First-principles data

- trigonal ScIn2Mn3O9 (P-3c1, no. 165): PBE+U V/N 11.9 Å³ per atom
- GeTiO3 (Pm-3m), at 3 GPa: MACE-MPA-0 (machine-learned potential) V/N 11.6 Å³ per atom